Computed values

* Hf1 Sb2 Y2 Zr1 (space group Immm): GAM volume 25.2 Å^3/atom
* Ge1 Rh3 Y2 (space group R-3m): HSE12 volume 17.5 Å^3/atom
* Ag1 As1 Te2 Y2 (space group I-4m2): mBEEF volume 36.0 Å^3/atom
* Ga1 Ir1 Rh1 Zn1 (space group F-43m), +3% biaxial strain in the (110) plane: TM volume 13.9 Å^3/atom